DFT results

Calculations on an O atom (bonded to 4 Zn; 3.64 Å from the defect) at an O vacancy (charge 0; the missing O was bonded to 1 In and 2 Ga; nearest metals Ga at 1.5 Å, In at 1.9 Å, Ga at 2.7 Å, Zn at 3.2 Å and Zn at 3.3 Å) in amorphous InGaZnO4 of low density (4.75 g/cm³) with LAK on r²SCAN geometries (remark: such values missed their lab check; a learned potential made the glass) yield a ¹⁷O C_Q of 2.90 MHz.